{"compound": "Ru segregated at the Σ5 (210)[001] symmetric tilt grain boundary in fcc Cu", "system": "substituting for Cu 1.1 Å from the boundary plane, one solute atom per 0.86 nm²", "method": "r2SCAN", "remark": "this method missed its lab check", "segregation energy ΔE_seg from a bulk Cu substitutional site (negative if bound) [eV]": 0.34}